Calculated properties

ZnMoF6 (P-31c) was studied in r2SCAN+U shifted to the HSE06 gap, where its RI at 589 nm (polarization ⊥ c) equals 1.64 and its refractive index n in the crystallographic c direction at λ = 589 nm equals 1.67.

Within r2SCAN shifted to the HSE06 gap, TiLi2Na2S4 (#121) is found to have a RI at 589 nm (polarization ⊥ c) of 2.05 and a refractive index n in the crystallographic c direction at λ = 589 nm of 2.00.

Within r2SCAN shifted to the HSE06 gap, CaTlNaO3 (#11) is found to have a n (λ = 589 nm, E at 17° to c) of 2.13, a refractive index at 589 nm for light polarized along b of 2.19 and a refractive index at 589 nm for light polarized at 17° to a of 2.23.

Within r2SCAN+rVV10 shifted to the HSE06 gap, MgZnTe2 (Pmn21) is found to have a refractive index for 589 nm light polarised parallel to the a-axis of 2.71, a refractive index at 589 nm for light polarized along b of 2.67 and a refractive index n in the crystallographic c direction at λ = 589 nm of 2.68.